Simulation summary

When TiNb2Mo3 (space group Cmmm) is calculated with r2SCAN, the a-axis lattice constant is 4.521 Å, the b-axis lattice constant is 13.58 Å, the c-axis length is 3.200 Å, the calculated density is 8.815 g cm⁻³, the mean distance to the closest neighbouring atom is 2.760 Å and the mean bond length at the Ti site for 8-fold coordination is 2.773 Å. We ran r2SCAN on FeCo2Pt2Pd3 (space group P4/nmm, tetragonal) (m/n superlattice, m = 2, n = 2) and found that its net magnetization is 1.06 μ_B/atom.